Simulation summary

HfBr4-adsorbed hydroxylated m-HfO2 (-111) surface, 2.3 bridging and 2.3 terminal OH groups/nm², coverage 0.76 per nm², intact by r2SCAN+rVV10 (remark: at best metastable, as a reacted form is lower in r2SCAN+rVV10; a bond of the surface opens) → surface deformation energy 2.60 eV, adsorbate deformation energy 3.10 eV, interaction energy of adsorbate and substrate frozen in their adsorbed geometries -8.71 eV, nonlocal vdW term of the adsorption energy -0.81 eV, ΔZPE of adsorption 0.02 eV, largest harmonic wavenumber of the adsorbed species 233 cm-1
NH2 on clean α-Al2O3(0001), coverage 0.73 per nm², intact by r2SCAN+rVV10 → surface deformation energy 0.39 eV, adsorbate deformation energy 0.03 eV, interaction energy of adsorbate and substrate frozen in their adsorbed geometries -2.14 eV, nonlocal vdW term of the adsorption energy -0.11 eV, ΔZPE of adsorption 0.15 eV, largest harmonic wavenumber of the adsorbed species 3587 cm-1
HBr adsorption on Si(100)-2×1 with a single F on each atom of every dimer, coverage 0.85 per nm², intact by r2SCAN+rVV10 → surface deformation energy 0.04 eV, adsorbate deformation energy 0.00 eV, interaction energy of adsorbate and substrate frozen in their adsorbed geometries -0.26 eV, nonlocal vdW term of the adsorption energy -0.12 eV, ΔZPE of adsorption 0.03 eV, largest harmonic wavenumber of the adsorbed species 2626 cm-1
AlMe2(OiPr) adsorbed on bare Si0.5Ge0.5(100), with buckled dimers (p(2×2)), coverage 0.82 per nm², intact by r2SCAN+rVV10 (remark: one random arrangement of the alloy; at best metastable, as a reacted form is lower in r2SCAN+rVV10) → surface deformation energy 0.46 eV, adsorbate deformation energy 1.32 eV, interaction energy of adsorbate and substrate frozen in their adsorbed geometries -4.40 eV, nonlocal vdW term of the adsorption energy -0.48 eV
NH2/a-SiO2 (4.1 F nm⁻²), coverage 0.69 per nm², intact by r2SCAN+rVV10 (remark: one small patch, and a learned potential made the glass; the surface is metastable, as it has a lower form) → surface deformation energy 0.98 eV, adsorbate deformation energy 0.07 eV, interaction energy of adsorbate and substrate frozen in their adsorbed geometries -1.48 eV, nonlocal vdW term of the adsorption energy -0.10 eV, ΔZPE of adsorption 0.14 eV, largest harmonic wavenumber of the adsorbed species 3576 cm-1
GeH4 on O-terminated TiN(111), with 1 ML O in the next-layer N sites and 1/3 of the O atoms capped by H, coverage 1.08 per nm², intact by r2SCAN+rVV10 (remark: an idealized termination) → surface deformation energy 0.00 eV, adsorbate deformation energy 0.00 eV, interaction energy of adsorbate and substrate frozen in their adsorbed geometries -0.29 eV, nonlocal vdW term of the adsorption energy -0.17 eV, ΔZPE of adsorption 0.03 eV, largest harmonic wavenumber of the adsorbed species 2166 cm-1
SnCl4 adsorbed on the Ir(111)(2×2)-O surface with O in fcc hollows at 1/4 ML, coverage 0.98 per nm², intact by r2SCAN+rVV10 (remark: at best metastable, as a reacted form is lower in r2SCAN+rVV10) → surface deformation energy 0.22 eV, adsorbate deformation energy 2.48 eV, interaction energy of adsorbate and substrate frozen in their adsorbed geometries -5.28 eV, nonlocal vdW term of the adsorption energy -0.81 eV, ΔZPE of adsorption 0.02 eV, largest harmonic wavenumber of the adsorbed species 371 cm-1
EtCOOH adsorbed on amorphous Si3N4 with 4.3 NH2 and 4.3 NH per nm², coverage 0.86 per nm², intact by r2SCAN+rVV10 (remark: one small patch, and a learned potential made the glass; the surface is metastable, as it has a lower form) → surface deformation energy 0.17 eV, adsorbate deformation energy 0.38 eV, interaction energy of adsorbate and substrate frozen in their adsorbed geometries -1.61 eV, nonlocal vdW term of the adsorption energy -0.35 eV
NH adsorbed on bare Co(0001), coverage 1.19 per nm², intact by r2SCAN+rVV10 → surface deformation energy 0.22 eV, adsorbate deformation energy 0.02 eV, interaction energy of adsorbate and substrate frozen in their adsorbed geometries -4.95 eV, nonlocal vdW term of the adsorption energy -0.14 eV, ΔZPE of adsorption 0.18 eV, largest harmonic wavenumber of the adsorbed species 3501 cm-1
SiMe3(NEt2) adsorbed on hydroxylated anatase TiO2(001), with 4.7 terminal OH per nm², coverage 0.78 per nm², intact by r2SCAN+rVV10 (remark: the real surface's reconstruction is left out; at best metastable, as a reacted form is lower in r2SCAN+rVV10) → surface deformation energy 0.20 eV, adsorbate deformation energy 0.19 eV, interaction energy of adsorbate and substrate frozen in their adsorbed geometries -1.16 eV, nonlocal vdW term of the adsorption energy -0.63 eV
SO2 on clean Ru(0001), coverage 0.99 per nm², intact by r2SCAN+rVV10 → surface deformation energy 0.10 eV, adsorbate deformation energy 1.00 eV, interaction energy of adsorbate and substrate frozen in their adsorbed geometries -3.61 eV, nonlocal vdW term of the adsorption energy -0.34 eV, ΔZPE of adsorption 0.03 eV, largest harmonic wavenumber of the adsorbed species 827 cm-1